First-principles data

| crystal | system | method | change in the slab's outward dipole per simulation cell on going from the unreacted surface to the saddle point [e Å] | Hirshfeld partial charge on the reacting oxygen in the transition state [e] | Hirshfeld partial charge on the reacting hydrogen in the transition state [e] | Δμ⊥ per cell (initial surface → adsorbed products, outward positive) [e Å] |
|---|---|---|---|---|---|---|
| (2×1)-reconstructed Ge(100) surface with each dimer atom capped by a single H | etch step (*Ge)2(*GeH)Ge(OCH3) + H2O(g) → (*Ge)2Ge(OCH3)(OH) + *GeH2 (H2O breaking the Ge-Ge dimer bond), 1.28 nm² surface cell | r2SCAN+rVV10 | 0.29 | -0.18 | 0.11 | 0.15 |